According to r2SCAN+rVV10, the reaction O-SiH2Me* + O3 → O-SiHMe(OOOH)* (oxidant's insertion; following O-H* + SiH3Me → O-SiH2Me* + H2; the grafted Si is bonded to one O of the surface) on α-cristobalite SiO2(101) with 4.9 single silanols per nm² (1.63 nm² cell) has a r(Si-O), bond formed, in the product geometry of 1.69 Å and a r(H-O), bond formed, in the product geometry of 0.97 Å.